HSE06 run on Si dangling-bond site backed by three N and substituted with P, near the interface of Si₃N₄ on the polar orientations of GaN, 5.1 Å into amorphous Si₃N₄ from interface 2 (N face, (0001̄), of GaN) (remark: one site in one model; a metastable level; the glass itself may hold the carrier; this method missed its lab check) finished: Et − Ev (+1/0), GaN = 0.92 eV